First-principles data

Within r²SCAN, tetragonal Rh<sub>5</sub>Sb<sub>5</sub>Ta<sub>4</sub> in I-4 is found to have a D<sub>calc</sub> of 10.61 g/cc, a decomposition energy (negative if stable) of -95 meV per atom and a cohesive energy per atom of 5.70 eV atom⁻¹.